DFT results

r2SCAN molecular dynamics run on initially clean W(110) with 14.2 H atoms added per nm², recoil ejection of WH from the surface, WH kicked as a unit along the outward surface normal, shared ligands included, bound by 10 W-W, 2 W-H and 2 H-W bonds, W 1.10 Å below the topmost atom, 0.85 nm² supercell, T = 0 K (remark: this method missed its lab check on differences between elements' cohesive energies; it probably has to squeeze past another atom) finished: threshold recoil energy (at which the W leaves as W) = 11.2 eV
r2SCAN molecular dynamics run on initially bare amorphous HfO2, with O replaced by 2 Br at 0.8 per nm², recoil ejection of HfBr from the surface, whole-group outward normal kick of HfBr (shared ligands counted), surface bonds 5 Hf-O + 1 Br-Hf, Hf depth 1.65 Å below the highest atom, 1.19 nm² cell at 0 K (remark: not checked against measurements; it probably comes clear as an ion, and the cost of making it neutral is counted; it passes close to another atom; a weaker kick sends it skimming sideways, and might free it in the end; a learned potential made the glass; the threshold for a recoil of one of its atoms alone could be quite different) finished: recoil ejection threshold for Hf leaving as HfBrO2 = 20.5 eV